DFT results

formula & space group & system & functional & remark & average local moment magnitude [μB] & largest local magnetic moment magnitude [μB] \\
\hline
CoSi & P213 & randomly placed interstitial N atoms, 3.1 per 100 lattice sites, begun with parallel moments & LDA on PBEsol geometries & - & 0.00 & 0.00 \\
Co & P6$_{3}$/mmc & B atoms randomly occupying interstitial sites, 12.0 per 100 lattice sites, begun with parallel moments & r2SCAN on PBEsol geometries & from only two cells; many defects may have changed form on relaxing; a cell changed shape, which a film might not allow; this functional tends to overestimate metals' moments & 1.53 & 1.94 \\